Computed values

With TASK, we obtain for the (001) surface of K2Pd3Te4 (space group Fmmm) (d_slab = 13.5 Å) an EA of 2.5 eV. With r2SCAN+SOC, we obtain for a tantalum substitutional on titanium in C5Mo2Si2Ti (space group R3m) (sublattice concentration 1/4) a D(E) averaged from about 0.4 eV below to about 0.4 eV above EF of 0.354 states/eV per atom. Calculations on the (010) surface of Ag2HgSiSe3Te (space group Cm) (12.5 Å film) with HSE yield a surface energy of 0.2 J m⁻². Calculations on BaBr2H (space group P2/m) with PET-MAD-S 1.6 (machine-learned potential) yield a Hill shear modulus of 10.65 GPa, an isotropic Young's modulus in the Voigt–Reuss–Hill (VRH) scheme of 28.10 GPa, a ν_VRH of 0.319, a longitudinal wave velocity of the polycrystalline aggregate of 3.064 km/s, a S-wave velocity of the polycrystalline material of 1.579 km/s and a θD from elastic constants of 171.4 K. With AM05, we obtain for a neutral antimony monovacancy (next to 3 Sn) in BaGaSb3Sn (space group P2_1/m) (cell size N_atoms = 24) a D(E) averaged from about 0.4 eV below to about 0.4 eV above EF of 0.310 states/eV per atom. Calculations on AgPt3 (space group I4/mmm) with r²SCAN yield a D(E) averaged from about 0.4 eV below to about 0.4 eV above EF of 1.049 states/eV per atom. Calculations on Hf3Pt (space group Pm-3n) with GGA-PBEsol yield a D(E) averaged from about 0.4 eV below to about 0.4 eV above EF of 1.033 states/eV per atom. With LDA, we obtain for an aluminum substitutional on lead (next to 3 Se) in CdPbSeTe (space group P1) (sublattice concentration 1/9) (remark: doubtful: it includes the strain energy of another functional's geometry) a substitution energy E_sub of 0.0 eV. Calculations on the (001) surface of YFeF6 (space group Fm-3m) (8.2 Å film) with r²SCAN yield a mean nearest-neighbor separation of 1.952 Å, a slab thickness d between the centres of the outermost atoms of 8.198 Å and a closest atom–atom distance of 1.773 Å. With GGA-PBEsol, we obtain for the (11-20) surface of CoPd3Ni3 (space group R3m) (6.5 Å film) a work function of 4.7 eV. With r²SCAN, we obtain for an aluminum substitutional on gallium (5-fold site) in CuGa2PtSr (space group Cmme) (sublattice concentration 1/12) a substitution energy E_sub of 0.1 eV. Calculations on a neutral silicon-on-copper antisite in BaCu2Si (space group R-3m) (supercell size: 32 atoms, reference: pure elements) with GGA-PBEsol yield an energy of formation of 0.0 eV. With TASK, we obtain for the (001) surface of Mo2Si6W (space group Fmmm) (d_slab = 20.3 Å) a D(E) averaged from about 0.2 eV below to about 0.2 eV above EF of 0.187 states/eV per atom. Calculations on Rh2PdAl3 (space group P4/mmm) with GGA-PBEsol yield a bulk modulus B0 of 196 GPa. With r²SCAN, we obtain for a neutral bismuth-on-niobium antisite in Bi3NbO7 (space group C222_1) (supercell size: 44 atoms, reference: pure elements) (remark: doubtful) an energy of formation of 7.3 eV. With HSE, we obtain for VRu3Ge2 (space group P4/mmm) a net spin moment of 0.2 μB/atom.